{"compound": "rhombohedral MgNi2Cu3", "space_group": "R-3m, #166", "method": "HSEsol", "theoretical band gap [eV]": 0.0}
{"compound": "rhombohedral BaIrRhCu(11-20) slab", "space_group": "R3m, #160", "system": "film thickness 8.7 Å", "method": "PBEsol", "theoretical band gap [eV]": 0.0}
{"compound": "ZrMo4", "system": "film, in (100) orientation,, thickness ≈ 7 Å, indexed as {210} in the underlying cubic cell, Nb substituted for the outermost Mo", "method": "HSE12s+SOC", "theoretical band gap [eV]": 0.0}
{"compound": "NiAlP", "space_group": "F-43m", "method": "HSE06", "theoretical band gap [eV]": 0.0}
{"compound": "CaCuSb", "space_group": "P63/mmc", "system": "(11-20) surface, 6.6 Å film", "method": "GAM", "theoretical band gap [eV]": 0.2}
{"compound": "trigonal SrAu2Ga2Sn(11-20) slab", "space_group": "P-3m1, #164", "system": "film thickness 4.5 Å", "method": "r²SCAN+SOC", "theoretical band gap [eV]": 0.0}
{"compound": "monoclinic InGa3Al6As6Sb4", "space_group": "C2, #5", "method": "HSE06", "theoretical band gap [eV]": 1.5}
{"compound": "orthorhombic Ti3Zn2Ga(100) slab", "space_group": "Cmmm, #65", "system": "film thickness 7.9 Å", "method": "HSE12s+SOC", "theoretical band gap [eV]": 0.0}
{"compound": "trigonal Nb2CSe2", "space_group": "P-3m1, #164", "system": "atomically thin sheet, number of layers: 1", "method": "HSE06+D3(BJ)", "theoretical band gap [eV]": 0.0}
{"compound": "Ir2ZnAl", "space_group": "Fm-3m", "system": "(110) surface, 6.3 Å film", "method": "HSE06", "theoretical band gap [eV]": 0.0}
{"compound": "orthorhombic Ba2PN3(110) slab", "space_group": "Cmcm, #63", "system": "film thickness 5.5 Å", "method": "PBEsol", "theoretical band gap [eV]": 0.7}
{"compound": "orthorhombic MnCo2(001) slab", "space_group": "Cmcm, #63", "system": "film thickness 3.9 Å", "method": "PBEsol+SOC", "theoretical band gap [eV]": 0.0}